spinel magnesium orthogermanate (at 7.5 GPa) was studied in DD-RSH-CAM, where its calculated bandgap equals 7.62 eV. As measured, Mg2GeO4 (spinel, Fd-3m) has an optical gap of 5.1 eV (film, spectroscopic ellipsometry).

CaGd3Cd12 (P-6m2) was studied in DFT (PBEsol), where its V/N equals 23.0 Å³/atom.